Calculated properties

* CsHgBrI2(010) surface in P21/m, 10.1 Å slab: HISS (remark: doubtful: it includes the strain energy of another functional's geometry) surface energy γ 0.06 J/m^2
* BaCu8P4(100) surface in P-1, 10.1 Å slab: HSE06 hybrid DFT (remark: doubtful: it includes the strain energy of another functional's geometry) surface energy γ 0.91 J/m^2
* Ba2MgBi2(110) surface in Cmc21, 4.8 Å slab: r2SCAN+SOC (remark: doubtful: it includes the strain energy of another functional's geometry) surface energy γ 0.52 J/m^2
* Ti2WCu(110) surface in P4/mmm, 6.7 Å slab: r2SCAN meta-GGA surface energy γ 2.35 J/m^2